Computed values

FrAu3Se2 [P-3m1], I_Se center, 1 in 12 by r2SCAN -> ΔE_sub 1.24 eV
La2FeSnO6 [R-3], Zr substituting for La, 1 in 6 by HSE06 (remark: not the ground state) -> ΔE_sub 1.50 eV
Ni3Bi2Se2 [I213], P substituting for Se, 1 in 8 by r2SCAN+SOC (remark: doubtful: it includes the strain energy of another functional's geometry) -> ΔE_sub 0.51 eV
Ta4V2C3 [P3m1], Mn substituting for Ta (site 3 of 4), 1 in 16 by HSE06 (remark: doubtful) -> ΔE_sub 2.13 eV